Calculated properties

C2H10N2O5 in P2_12_12, No. 18, external pressure of 8 GPa by rVV10 => lowest ω_opt(Γ) (< 0 if imaginary) 67.06 cm-1
LuAg2 in P6/mmm, No. 191 by GGA-PBEsol => lowest ω_opt(Γ) (< 0 if imaginary) 59.41 cm-1
C14H14N4O6 in P-1, No. 2, external pressure of 3 GPa by PET-OMat-S+D3(BJ) (machine-learned potential) => lowest ω_opt(Γ) (< 0 if imaginary) 68.62 cm-1
HfSnSe4 in P-3m1, No. 164, (0001) biaxial strain, ε = +1% by optB88-vdW => lowest ω_opt(Γ) (< 0 if imaginary) 17.20 cm-1
Zr3CoBi in P2_1/m, No. 11 by GGA-PBEsol => lowest ω_opt(Γ) (< 0 if imaginary) 55.39 cm-1
Cd3Hg3S2Te4 in P3m1 by PET-OMat-S (machine-learned potential) => lowest ω_opt(Γ) (< 0 if imaginary) 15.78 cm-1
MgTi4Co5 in P4/mmm, No. 123 by SevenNet-0 (machine-learned potential) => lowest ω_opt(Γ) (< 0 if imaginary) 57.58 cm-1
Ti2RuNiBi2 in I-42d, No. 122 by SevenNet-0 (machine-learned potential) => lowest ω_opt(Γ) (< 0 if imaginary) 40.65 cm-1